Computed values

[GGA-PBEsol] Ni2Co2WFe3 (Cmm2): mean nearest-neighbour (NN) distance of iron for a coordination number of 12 = 2.498 Å
[GGA-PBEsol] Ni6Co3Ru2Fe (Cm): mean nearest-neighbour (NN) distance of iron for a coordination number of 12 = 2.510 Å, mean nearest-neighbour (NN) distance of ruthenium for a coordination number of 12 = 2.517 Å